First-principles data

(010)-oriented monoclinic Cd4S3Se surface (C2/m), 5.8 Å film by SevenNet-0 (machine-learned potential) -> surface energy 0.57 J/m2
PtAu5Ag4 (P4/mmm), (110) surface, 8.1 Å film by PET-OMat-S (machine-learned potential) -> surface energy 0.94 J/m2
CsBr3 (Pnma), (010) surface, 9.8 Å film by r²SCAN -> surface energy 0.08 J/m2
(101)-oriented tetragonal GaKPo2 surface (I4/mcm), 11.0 Å film by WC (remark: doubtful: it includes the strain energy of another functional's geometry) -> surface energy 0.32 J/m2
(101)-oriented tetragonal intermetallic Fe3Pt2Pd surface (P4/mmm), 10.4 Å film by r²SCAN (remark: doubtful: it includes the strain energy of another functional's geometry) -> surface energy 2.10 J/m2
(110)-oriented cubic intermetallic ScAu2Al surface (Fm-3m), 4.6 Å film by vdW-DF-cx (remark: doubtful: it includes the strain energy of another functional's geometry) -> surface energy 1.57 J/m2
Tl2MnSnCl6 (R-3), (11-20) surface, 11.1 Å film by r2SCAN+rVV10 (remark: not the ground state; doubtful: it includes the strain energy of another functional's geometry) -> surface energy 0.21 J/m2
tetragonal ScCoC2 (scandium cobalt carbide) (P4/nmm), (100) slab, 11.6 Å film by r²SCAN -> surface energy 2.38 J/m2
monoclinic Sr2NbN3 (strontium niobium nitride) (C2/c), (001) slab, 18.7 Å film by GGA-PBEsol -> surface energy 0.92 J/m2
(101)-oriented tetragonal intermetallic SrCa3Zn2 surface (P4/mmm), 14.3 Å film by r2SCAN+D3(BJ)-ATM (remark: doubtful: it includes the strain energy of another functional's geometry) -> surface energy 0.80 J/m2
(100)-oriented orthorhombic intermetallic Ni2InSn2 surface (Pmmn), 6.6 Å film by r²SCAN -> surface energy 0.78 J/m2
(100)-oriented tetragonal intermetallic RhPt3 surface (I4/mmm), 3.9 Å film by HSE12s (remark: doubtful: it includes the strain energy of another functional's geometry) -> surface energy 2.18 J/m2
rhombohedral Cr2Pd2C (chromium palladium carbide) (R-3m), (10-11) slab, 7.2 Å film by r2SCAN+rVV10 (remark: doubtful: it includes the strain energy of another functional's geometry) -> surface energy 1.93 J/m2
monoclinic Au8Ga2Sb (gold gallium antimonide) (C2/m), (110) slab, 7.5 Å film by HSE (remark: doubtful: it includes the strain energy of another functional's geometry) -> surface energy 0.58 J/m2
Si5C3 (P3m1), (11-20) surface, 4.8 Å film by GGA-PBEsol -> surface energy 1.64 J/m2
tetragonal BaGaAlTe4 (barium gallium aluminum telluride) (P4/nbm), (100) slab, 4.2 Å film by GGA-PBEsol -> surface energy 0.25 J/m2
CaRuCoSi2 (I-4m2), (100) surface, 8.0 Å film by PET-OMat-S (machine-learned potential) -> surface energy 1.83 J/m2
(10-10)-oriented rhombohedral intermetallic IrRh2CoAl4 surface (R-3m), 3.6 Å film by r2SCAN+rVV10 (remark: doubtful: it includes the strain energy of another functional's geometry) -> surface energy 2.66 J/m2
AuTe2Cl (Cm), (010) surface, 6.0 Å film by HSE (remark: doubtful: it includes the strain energy of another functional's geometry) -> surface energy 0.30 J/m2
Ni3Cu7 (C2/m), (110) surface, 10.2 Å film by HSE (remark: doubtful: it includes the strain energy of another functional's geometry) -> surface energy 1.77 J/m2
orthorhombic Ti3B4 (titanium boride) (Immm), (010) slab, 8.1 Å film by LDA (remark: doubtful: it includes the strain energy of another functional's geometry) -> surface energy 4.00 J/m2
monoclinic MgY2Te4 (magnesium yttrium telluride) (C2/m), (010) slab, 4.3 Å film by GGA-PBEsol -> surface energy 0.40 J/m2
tetragonal LaRu2P2 (lanthanum ruthenium phosphide) (I4/mmm), (101) slab, 3.8 Å film by r²SCAN (remark: doubtful: it includes the strain energy of another functional's geometry) -> surface energy 1.65 J/m2
LaYO4 (Cm), (010) surface, 7.9 Å film by HSE -> surface energy 1.04 J/m2
tetragonal Ti5ZnSb2 (titanium zinc antimonide) (I4/mcm), (100) slab, 10.4 Å film by r2SCAN+SOC (remark: doubtful: it includes the strain energy of another functional's geometry) -> surface energy 1.56 J/m2
(110)-oriented orthorhombic magnesium orthogermanate surface (Pbam), 8.9 Å film by LAK (remark: doubtful: it includes the strain energy of another functional's geometry) -> surface energy 1.99 J/m2
(100)-oriented orthorhombic BaNOY surface (Pca2_1), 7.1 Å film by SevenNet-0+D3(BJ) (machine-learned potential) -> surface energy 0.89 J/m2
(101)-oriented tetragonal intermetallic Au2In surface (I4/mcm), 6.8 Å film by GAM (remark: doubtful: it includes the strain energy of another functional's geometry) -> surface energy 0.25 J/m2
(110)-oriented orthorhombic CNTa2 surface (Cmc2_1), 12.4 Å film by rev-vdW-DF2 (remark: doubtful: it includes the strain energy of another functional's geometry) -> surface energy 3.17 J/m2
(100)-oriented tetragonal intermetallic WMoCr surface (P4/nmm), 6.1 Å film by mBEEF (remark: doubtful: it includes the strain energy of another functional's geometry) -> surface energy 3.41 J/m2
(101)-oriented tetragonal intermetallic MgZr3Co2 surface (P4/mmm), 11.8 Å film by PET-OMat-S (machine-learned potential) -> surface energy 1.39 J/m2
monoclinic Zn2ZrF8 (zinc zirconium fluoride) (C2/m), (001) slab, 8.5 Å film by HSE -> surface energy 0.08 J/m2